DFT results

Ho(OH)2Cl (P21/m)
functional: r2SCAN+rVV10
EFG tensor eigenvalue Vzz for Cl: -4.73 ×10²¹ V/m²
EFG asymmetry (Cl): 0.52
absolute value of the nuclear quadrupole coupling constant of chlorine: 9.33 MHz
highest Cl NQR frequency: 4.87 MHz

C3W2Y4Zn3 (C2/c)
functional: DFT-r2SCAN
heat of formation: -0.4 eV per atom

Ni2CoGe (P4/mmm)
functional: DFT-r2SCAN
largest spin magnetic moment in an atom-centered sphere: 1.63 μ_B

Ti6IrSn (Pm-3)
functional: DFT-r2SCAN
Ti 3d orbital occupancy per atom: 3.0
Ti 3d-band center vs. EF (occupied states): -1.27 eV
Ir 5d orbital occupancy per atom: 7.9
Ir 5d-band center vs. EF (occupied states): -3.00 eV
Sn 5s orbital occupancy per atom: 1.3
Sn 5s-band center vs. EF (occupied states): -8.41 eV

Ag2Cl6InK (R3)
functional: r2SCAN+rVV10
absolute value of the nuclear quadrupole coupling constant of indium: 7.41 MHz
highest In NQR frequency: 1.23 MHz

In4MgSc2Y (R-3m)
functional: DFT-r2SCAN
spectral width of the hyperbolic regime: 0.00 eV
⟨ε2^inter⟩ (800–2500 nm): 39

AlCu2Sc3 (P4/mmm)
functional: DFT-r2SCAN
elastic modulus c11: 130 GPa
elastic modulus c12: 66.2 GPa
elastic modulus c13: 73.9 GPa
elastic modulus c33: 126 GPa
elastic modulus c44: 65.9 GPa
elastic modulus c66: 67.5 GPa

HfNbO12P3 (R3c)
functional: r2SCAN shifted to the HSE06 gap
n(E ⊥ c) at 589 nm: 1.76
refractive index nc at 589 nm: 1.75

ordered Ba0.5Sr0.5Zn (Pmc2_1)
functional: DFT-r2SCAN
Ba 5p orbital occupancy per atom: 6.0
Ba 5p-band center vs. EF (occupied states): -14.31 eV
Zn 3d orbital occupancy per atom: 10
Zn 3d-band center vs. EF (occupied states): -7.28 eV

Ca3I2Sn (Immm)
functional: r2SCAN+rVV10 shifted to the HSE06 gap
calculated excess of the optical onset over the energy gap: 0.21 eV
lowest photon energy with direct absorption coefficient α_dir ≥ 10 μm⁻¹: 1.72 eV
coefficient of direct absorption for 589 nm light: 21 per μm
ideal PCE at 0.5 μm absorber thickness (direct transitions only): 13.7 %

As2K2O6Zr (P-3m1)
functional: r2SCAN shifted to the HSE06 gap
static index of refraction (electronic only): 1.80
electronic part of the relative permittivity (εel): 3.24
refractive index n (λ = 589 nm): 1.84
birefringence in the long-wavelength limit: 0.109
double refraction for 589 nm light: 0.121
reciprocal dispersive power: 29

PdTa (P4/nmm)
functional: DFT-r2SCAN
average Bader charge of Ta: 0.85 e
average Bader charge of Pd: -0.85 e